r²SCAN run on SrI2 (space group Fm-3m), -1.5% biaxial strain in the (001) plane (remark: doubtful) finished: electron effective mass m* = 0.52 mₑ
GGA-PBEsol run on WAsO₄ (space group I4₁/a, tetragonal) finished: cell parameter a = 5.030 Å, lattice parameter c = 10.54 Å, calculated density = 8.041 g/cm^3, nearest-neighbor distance averaged over all atoms = 1.926 Å
GGA-PBEsol run on HfTiS6, sheet (remark: doubtful) finished: CBM depth below vacuum = 5.27 eV
GGA-PBEsol run on ordered Mg₀.₂Zn₀.₈O (space group I4̄m2, tetragonal), under 5 GPa finished: volume = 11.5 Å³ per atom
HSE run on HfSi₂O₆ (space group C222, orthorhombic) finished: calculated minimum direct band gap = 6.929 eV
WC run on Ba₂HfPbO₆ (space group P4/mmm, tetragonal) finished: formation energy = -2.70 eV per atom
vdW-DF2 run on SnReS4 (space group P3m1), at 1 GPa finished: DOS near EF (about ±0.2 eV) = 0.434 states/eV per atom, spin polarization near the Fermi level = 70.32 %, largest local spin magnetic moment μ_spin = 0.737 μ_B
GGA-PBEsol run on SrAuBi (space group P6₃/mmc, hexagonal) finished: formation energy = -0.74 eV per atom
GGA-PBE run on MnZnOTe (space group P3m1, trigonal), under biaxial strain of +2% in the (0001) plane finished: cell parameter a = 3.989 Å, lattice parameter c = 6.143 Å, calculated density = 5.176 g/cm^3, nearest-neighbor distance averaged over all atoms = 2.203 Å, shortest bond length from Te to its first coordination sphere = 2.580 Å, distance from tellurium to the furthest atom in its first coordination sphere = 2.812 Å
GGA-PBEsol run on TiMn₂ Laves phase, +2% equibiaxial strain in (0001), other strain components zero (remark: doubtful) finished: elastic strain energy = 15.41 meV/atom
GGA-PBE run on WZ AlAs finished: elastic stiffness coefficient c13 = 31.74 GPa, elastic stiffness coefficient c33 = 141.0 GPa, elastic stiffness coefficient c44 = 31.66 GPa
GGA-PBEsol run on Ta₂O₅ (space group Cmmm, orthorhombic), under biaxial strain of +0.8% in the (001) plane finished: hole effective mass (harmonic mean over directions) = 2.044 mₑ